HSE06 predicts that C_O–W_In in bixbyite diindium trioxide (most favourable atomic arrangement for each defect charge) (remark: an unsure charge correction; not checked against measurements) has a pressure dependence of the (+3/+1) level above E_V, d(E_T − E_V)/dP of -17 meV/GPa and a pressure dependence of the (+3/+1) level depth below E_C, d(E_C − E_T)/dP of 54 meV/GPa. HSE06 predicts that Mg_Si–N_O in α-quartz silicon(IV) oxide in P3221 (most favourable atomic arrangement for each defect charge) (remark: depends on the cell's size; not checked against measurements) has a pressure dependence of the (+2/+1) level above E_V, d(E_T − E_V)/dP of -168 meV/GPa and a pressure dependence of the (+2/+1) level depth below E_C, d(E_C − E_T)/dP of 273 meV/GPa. r²SCAN gives Si_Al–Vac_O in rhombohedral perovskite lanthanum aluminium oxide (most favourable atomic arrangement for each defect charge) (remark: rough, as the host's stress is far from linear; the pair may not be bound; not checked against measurements) a pressure dependence of the (+3/+2) level above E_V, d(E_T − E_V)/dP of -13 meV/GPa and a pressure dependence of the (+3/+2) level depth below E_C, d(E_C − E_T)/dP of 7 meV/GPa. HSE06 predicts that Cd on Ga's site next to a vacancy of Ga in zinc-blende GaP in F-43m (in its lowest form at each charge) (remark: the pair may not be bound; an unsure charge correction; not checked against measurements) has a pressure dependence of the (-3/-4) level above E_V, d(E_T − E_V)/dP of 14 meV/GPa and a pressure dependence of the (-3/-4) level depth below E_C, d(E_C − E_T)/dP of -34 meV/GPa.